Cr31Sb [I-4m2, No. 119]
functional: r2SCAN
density of states N(E) averaged over approximately EF ± 0.4 eV: 0.757 states/eV per atom

V7W2Mo2 [C2/m, No. 12], (001) face, film thickness 17.1 Å
functional: r2SCAN+rVV10
electron work function: 4.24 eV

Nb2Mn3Si [P63/mmc, No. 194]
functional: PBEsol
density of states N(E) averaged over approximately EF ± 0.4 eV: 1.063 states/eV per atom
spin polarization near EF: 44.15 %
Voigt–Reuss–Hill shear modulus: 105.4 GPa
Hill-averaged Young's modulus: 275.9 GPa
elastic stiffness c11: 379.0 GPa
elastic stiffness c12: 190.7 GPa

ordered Ta0.5Nb0.5Sn2 [I4/mcm, No. 140], arsenic atom occupying a tin lattice site, on 1 of 16 sublattice sites
functional: r2SCAN
substitution energy: -0.37 eV